Q: What does r²SCAN+D3(BJ) give for Nb2CSe2 (P-3m1, no. 164)?
A: The density of states within about 0.2 eV of the Fermi energy is 0.196 states/eV per atom.

Task: estimate the HSE result for Ti incorporated on the In sublattice (TiIn) in blue gold (AuIn2) (1 out of 16) (remark: doubtful: it includes the strain energy of another functional's geometry).
Answer: substitution energy 0.60 eV

Task: estimate the GGA-PBEsol result for Hf3CN2 (P4/mmm, no. 123).
Answer: density of states within about 0.4 eV of the Fermi energy 0.248 states/eV per atom

Q: What does PET-OMAD-S (machine-learned potential) give for PdZn5 (P-62m, no. 189)?
A: The bulk modulus B is 109 GPa.

Task: estimate the vdW-DF-cx result for Sr incorporated on the Y sublattice (SrY) in hexagonal YH3O3 (1 out of 4) (remark: doubtful: the moment doesn't fit the electron count, so bands are partly filled on this k-mesh).
Answer: net spin magnetization integrated over the cell 0.708 μB and largest atomic spin magnetic moment 0.067 μB

Task: estimate the PET-OMAD-S (machine-learned potential) result for the (100) surface of Mg2SSe (Pmmn, no. 59) (film 5.6 angstroms in thickness).
Answer: γ_surf 1.00 J/m²

Task: estimate the r²SCAN result for Ga incorporated on the In sublattice (GaIn) in Zr3InC (Cmcm, no. 63) (1 out of 6).
Answer: density of states within about 0.4 eV of the Fermi energy 0.596 states/eV per atom

Task: estimate the HSE result for Zn substituting for Hg in CdHg3Se3Te (R3m) (1 in 12).
Answer: calculated maximum bandgap in the neighbourhood of the Fermi energy 0.285 eV and calculated HOMO-LUMO gap 0.285 eV

Task: estimate the LDA result for the (010) surface of Ga4N2PAs (Cm, no. 8) (film 5.3 angstroms in thickness).
Answer: E_vac − E_VBM 5.41 eV

Task: estimate the r²SCAN+SOC result for YRh2Bi2 (Pmmn, no. 59).
Answer: density of states within about 0.4 eV of the Fermi energy 0.559 states/eV per atom

Q: What does HSE06+D3(BJ) give for Sb incorporated on the Te sublattice (SbTe) (next to 3 Ti) in TiPtTe4 (P-3m1, no. 164) (1 out of 16) (remark: doubtful)?
A: The density of states within about 0.4 eV of the Fermi energy is 0.233 states/eV per atom.

Q: What does vdW-DF-C09 give for HfTiZr2Se2O10 (Cm, no. 8)?
A: The calculated VBM–CBM gap is 0.46 eV.

Task: estimate the GGA-PBEsol result for the (100) surface of SrCaGe (P4/nmm, no. 129) (film 22.0 angstroms in thickness).
Answer: E_vac − E_VBM 2.87 eV

Task: estimate the HSE result for the (110) surface of MgNi2Al (Fm-3m, no. 225) (film 6.2 angstroms in thickness) (remark: doubtful: it includes the strain energy of another functional's geometry).
Answer: γ_surf 1.45 J/m²

Task: estimate the GGA-PBEsol result for I substituting for Te (site 1 of 2) in Sc4SiTe3 (I4/mmm) (1 in 15).
Answer: density of states within about 0.4 eV of the Fermi energy 0.478 states/eV per atom

Task: estimate the r²SCAN result for a neutral O vacancy in Ir2HgO6 (P-31m) (27-atom cell).
Answer: density of states within about 0.4 eV of the Fermi energy 0.511 states/eV per atom, near-EF spin polarization -9.86 % and largest atomic spin magnetic moment 0.981 μB

Q: What does PET-OMat-S (machine-learned potential) give for Ta5WRu6 (Immm, no. 71)?
A: The ΔHf is -0.31 eV per atom.

Task: estimate the r²SCAN result for the (110) surface of LiC2HO2 (P-1) (8.9 Å film).
Answer: γ_surf 0.23 J/m²

Task: estimate the r²SCAN+rVV10 result for Ge substituting for Bi (site 1 of 2) in BiAs2S4 (P1) (1 in 4).
Answer: substitution energy 0.76 eV

Q: What does GGA-PBEsol give for the (100) surface of Na2CdSiSe4 (I-4, no. 82) (film 10.0 angstroms in thickness)?
A: The electron affinity χ is 3.50 eV.

Q: What does MS0 give for InGaAl4P2As4 (C2/m, no. 12)?
A: The density of states within about 0.4 eV of the Fermi energy is 0.344 states/eV per atom.

Task: estimate the LAK result for Cs substituting for K in KReO4 (C2/c) (1 in 4) (remark: doubtful: it includes the strain energy of another functional's geometry).
Answer: substitution energy 0.30 eV

Q: What does r²SCAN give for Rh incorporated on the Pt sublattice (Rh_Pt) (site 3 of 3) in a sheet of VPt3S2Se6 (doped with 16.7% rhodium)?
A: The E_vac − E_VBM is 5.70 eV.

Task: estimate the HSE result for the (001) surface of Zr2Nb (P4/nmm, no. 129) (film 11.3 angstroms in thickness).
Answer: density of states within about 0.2 eV of the Fermi energy 1.081 states/eV per atom